Calculated properties

Crystal; Symmetry; Theory; Result
LuCr2AlO6; R3; HSEsol; "shear modulus (Hill average) 111.2 GPa; Young's modulus (Hill average) 287.0 GPa; elastic constant C11 390.7 GPa; elastic constant C12 184.0 GPa; elastic constant C13 149.8 GPa; elastic constant C33 320.9 GPa"
monoclinic TiAu6Pb; C2/m, #12; PET-OMAD-S (machine-learned potential); "shear modulus (Hill average) 19.62 GPa; Young's modulus (Hill average) 54.97 GPa; Poisson's ratio (Hill average) 0.401; longitudinal speed of sound in a polycrystal 2.710 km/s; transverse speed of sound in a polycrystal 1.103 km/s; elastic Debye temperature 140.6 K"